Pd2PtZn4 (Cmmm)
functional: DFT-r2SCAN
remark: metallic, and in good metals electrons carry most of the heat
bulk modulus divided by modulus of rigidity: 3.25
speed of sound (longitudinal): 4.37 km s⁻¹
S-wave velocity V_S: 2.04 km s⁻¹
average sound velocity: 2.30 km s⁻¹
Debye temperature (Θ_D): 276 K
minimum lattice contribution to the thermal conductivity: 0.76 W/mK

CoTa4Ge (P4/mcc)
functional: DFT-r2SCAN
Ge 4p PDOS per atom integrated over occupied states: 3.0
occupied Ge 4p band center relative to the Fermi level: -4.25 eV

Ti4ZnC2Bi (P-6m2)
functional: DFT-r2SCAN
absorption cross section per unit volume of a small sphere in water from 400 to 700 nm: 16 μm²/μm³
absorption cross section per unit volume of a small sphere in water from 700 to 1350 nm: 5.5 μm²/μm³

Np2MgCaO8 (Cmmm)
functional: DFT-r2SCAN
magnetization M: 0.00 μ_B/atom